Simulation summary

At the DFT-r2SCAN level, an In atom (bonded to 5 O; to 4 O without the defect; 3.65 Å from the defect) at an O vacancy holding one H (charge -1; as H on metal; the missing O was bonded to 1 In, 1 Ga and 1 Zn; nearest metals Zn at 1.6 Å, Ga at 2.1 Å, In at 2.7 Å, In at 3.6 Å and In at 3.7 Å) in amorphous InGaZnO4 of low density (5.24 g/cm³) (remark: not checked against measurements; a learned potential made the glass; metals trap two of the electrons, and in HSE06 such forms are almost never as stable as charge +1; includes a lasting rearrangement of the glass; without the cell's charged background, about 0.2 eV higher per unit of positive charge; with the core hole its sign may differ) shows an initial-state In 1s binding energy relative to the average for indium in the defect-free film of 0.36 eV and a defect-induced initial-state shift in the In 1s binding energy of the same atom of -0.43 eV.